DFT results

We ran optB88-vdW//rev-vdW-DF2 on the step NiCl2* + H* → NiCl* + HCl* on Si-terminated NiSi2(111) at a pre-existing H coverage of 7.8 per nm² (1.15 nm² cell) (remark: the same calculation in rev-vdW-DF2 missed its lab check on clean surfaces' barriers; the layer rearranges into a higher form than its reference, and a lower one may exist) and found that its change in transition-state energy from the clean surface, with both energies relative to the gas is 0.69 eV.
When an In atom (bonded to 6 O; 3.86 Å from the defect) at an O vacancy (charge 0; the missing O was bonded to 1 In and 3 Zn; nearest metals Zn at 1.9 Å, In at 2.2 Å, Zn at 2.3 Å, Zn at 2.3 Å and In at 3.3 Å) in amorphous In-Zn oxide (In:Zn = 2:1) is calculated with r²SCAN (remark: such values missed their lab check, which had only other elements; a learned potential made the glass; includes a lasting rearrangement of the glass), the C_Q(¹¹⁵In) is 271 MHz and the ηQ is 0.77.
When a C atom (in CH3; bonded to 3 H, and to Ga of the surface) of reacted SiHMe3 (split into C2H7Si (on N) and CH3 (on Ga)) on bare GaN(10-10) surface (coverage 1.01 per nm²) is calculated with HSE06 ΔSCF on r2SCAN+rVV10 geometries (remark: not checked against measurements; other products may be lower), the core-level C 1s binding-energy shift (relative to C bonded to 3 H and Si in gaseous SiHMe3) is -1.44 eV.
We ran rev-vdW-DF2 on the reaction NiCp(NO)* → Ni(NO)* + (Cp)* on Ni-terminated δ-Ni2Si(100) (axes b < a < c) precovered with 7.6 H per nm² (1.05 nm² cell) (remark: the barrier may be too high, as the path starts above the reactants' lowest state; the layer rearranges into a higher form than its reference, and a lower one may exist) and found that its d(Ni–C) at the transition state for the bond being cleaved is 2.61 angstrom, its rigid-slab imaginary frequency at the first-order saddle point, given as a positive number is 59 cm⁻¹, its q_Bader(ads) at the TS is -1.23 e and its ZPVE correction to the forward barrier height is -0.07 eV.